DFT results

According to r2SCAN+rVV10, the reaction Ru(dmbd)(CO)3 → Ru(dmbd)(CO)2* + CO* (Ru(dmbd)(CO)3 = tricarbonyl(2,3-dimethylbutadiene)ruthenium) on bare Pnma-NiSi(010) (b < a, c) (1.13 nm² of surface per supercell) (remark: the slab has a lower form) has a qB(reacting Ni, TS) from Bader charge analysis of -0.34 e, a qB(reacting Si, TS) from Bader charge analysis of 0.42 e, a qB(reacting Ru, TS) from Bader charge analysis of 0.58 e and a qB(reacting C, TS) from Bader charge analysis of 0.77 e.